## amorphous SiO2 slab terminated by 4.1 F per nm², reaction F* + aniline → NHPh* + HF, supercell area 1.45 nm², p_gas = 10 Pa
transition-state theory on ωB97M-V//r²SCAN+rVV10 results
remark: r2SCAN+rVV10 missed its lab check on sticking probabilities; one patch of a glass that a learned potential made; the slab has a lower form
log10 of the site-normalised net rate (s⁻¹) at 150 °C, parallel reactions not considered: -9.7
log10 of the site-normalised net rate (s⁻¹) at 250 °C, parallel reactions not considered: -8.0
log10 of the site-normalised net rate (s⁻¹) at 350 °C, parallel reactions not considered: -6.9
log10 of the site-normalised net rate (s⁻¹) at 450 °C, parallel reactions not considered: -6.1